[DFT-r2SCAN] monoclinic wolframite-type CuWO4 (P2/c): hole mass (at 31° from c) = 1.1 m_e, hole mass (at 31° from the normal to the bc plane) = 5.9 m_e